First-principles data

We ran a mean-field microkinetic model on rev-vdW-DF2 (worse than guessing on published processes) on thermal ALD of Ru on Ru(0001) from Ru3(CO)12, then O2 (doses: 10 Pa for 2 s then 100 Pa for 10 s, with 5 s purges) (remark: this model missed its lab check; the model has no sink for the precursor's carbon, so any that stays limits growth; unlimited, CVD-like growth from an endless supply of gas) and found that its net Ru deposition per ALD cycle at 100 °C is 5.0 atoms/nm² and its net Ru deposition per ALD cycle at 200 °C is 1200 atoms/nm².